{"compound": "Au2Ga2In", "space_group": "P-3m1", "system": "start: PBEsol", "method": "G0W0 from PBEsol", "G0W0/PBEsol hot-electron lifetime at 2 eV [fs]": 11.6, "inelastic mean free path λ for electrons at 2 eV from one-shot GW with a PBEsol starting point [nm]": 12.1, "hole lifetime at 2 eV (G0W0 on PBEsol) [fs]": 10.1, "hole inelastic mean free path at 2 eV (G0W0 on top of PBEsol) [nm]": 10.0, "inelastic mean free path λ for electrons at 5 eV from one-shot GW with a PBEsol starting point [nm]": 2.3}
{"compound": "InMg2N", "space_group": "P63/mmc", "system": "start: PBEsol", "method": "G0W0 from PBEsol", "G0W0/PBEsol hot-electron lifetime at 2 eV [fs]": 6.7, "inelastic mean free path λ for electrons at 2 eV from one-shot GW with a PBEsol starting point [nm]": 9.5, "hole lifetime at 2 eV (G0W0 on PBEsol) [fs]": 6.3, "hole inelastic mean free path at 2 eV (G0W0 on top of PBEsol) [nm]": 2.7, "inelastic mean free path λ for electrons at 5 eV from one-shot GW with a PBEsol starting point [nm]": 1.8}
{"compound": "Pd2SbTe", "space_group": "P-6m2", "system": "start: PBEsol", "method": "G0W0 from PBEsol", "G0W0/PBEsol hot-electron lifetime at 2 eV [fs]": 5.9, "inelastic mean free path λ for electrons at 2 eV from one-shot GW with a PBEsol starting point [nm]": 3.9, "hole lifetime at 2 eV (G0W0 on PBEsol) [fs]": 8.4, "hole inelastic mean free path at 2 eV (G0W0 on top of PBEsol) [nm]": 2.6, "inelastic mean free path λ for electrons at 5 eV from one-shot GW with a PBEsol starting point [nm]": 2.0}
{"compound": "In3Ti4Zn", "space_group": "P4/mmm", "system": "start: PBEsol", "method": "G0W0 from PBEsol", "G0W0/PBEsol hot-electron lifetime at 2 eV [fs]": 2.5, "inelastic mean free path λ for electrons at 2 eV from one-shot GW with a PBEsol starting point [nm]": 0.7, "hole lifetime at 2 eV (G0W0 on PBEsol) [fs]": 3.4, "hole inelastic mean free path at 2 eV (G0W0 on top of PBEsol) [nm]": 1.5, "inelastic mean free path λ for electrons at 5 eV from one-shot GW with a PBEsol starting point [nm]": 0.6}
{"compound": "half-Heusler MnPtSn", "space_group": "F-43m", "method": "G0W0 from PBEsol", "G0W0/PBEsol hot-electron lifetime at 2 eV [fs]": 4.3, "inelastic mean free path λ for electrons at 2 eV from one-shot GW with a PBEsol starting point [nm]": 1.4, "inelastic mean free path λ for electrons at 5 eV from one-shot GW with a PBEsol starting point [nm]": 1.2, "hole lifetime at 2 eV (G0W0 on PBEsol) [fs]": 3.9, "hole inelastic mean free path at 2 eV (G0W0 on top of PBEsol) [nm]": 0.9, "ratio of majority-spin to minority-spin electron inelastic mean free paths at 2 eV (G0W0 on PBEsol)": 7.8}
{"compound": "AgSbTe2", "space_group": "R-3m", "system": "start: PBEsol", "method": "G0W0 from PBEsol", "G0W0/PBEsol hot-electron lifetime at 2 eV [fs]": 8.0, "inelastic mean free path λ for electrons at 2 eV from one-shot GW with a PBEsol starting point [nm]": 6.9, "hole lifetime at 2 eV (G0W0 on PBEsol) [fs]": 9.1, "hole inelastic mean free path at 2 eV (G0W0 on top of PBEsol) [nm]": 6.7, "inelastic mean free path λ for electrons at 5 eV from one-shot GW with a PBEsol starting point [nm]": 1.8}
{"compound": "Co3Ni", "space_group": "P63/mmc", "method": "G0W0 from PBEsol", "G0W0/PBEsol hot-electron lifetime at 2 eV [fs]": 3.0, "inelastic mean free path λ for electrons at 2 eV from one-shot GW with a PBEsol starting point [nm]": 2.8, "inelastic mean free path λ for electrons at 5 eV from one-shot GW with a PBEsol starting point [nm]": 1.3, "hole lifetime at 2 eV (G0W0 on PBEsol) [fs]": 2.5, "hole inelastic mean free path at 2 eV (G0W0 on top of PBEsol) [nm]": 0.5, "ratio of majority-spin to minority-spin electron inelastic mean free paths at 2 eV (G0W0 on PBEsol)": 9.4}
{"compound": "Heusler Co2MnSi", "space_group": "Fm-3m", "method": "G0W0 from PBEsol", "G0W0/PBEsol hot-electron lifetime at 2 eV [fs]": 4.0, "inelastic mean free path λ for electrons at 2 eV from one-shot GW with a PBEsol starting point [nm]": 1.8, "inelastic mean free path λ for electrons at 5 eV from one-shot GW with a PBEsol starting point [nm]": 1.2, "hole lifetime at 2 eV (G0W0 on PBEsol) [fs]": 6.6, "hole inelastic mean free path at 2 eV (G0W0 on top of PBEsol) [nm]": 1.1, "ratio of majority-spin to minority-spin electron inelastic mean free paths at 2 eV (G0W0 on PBEsol)": 6.1}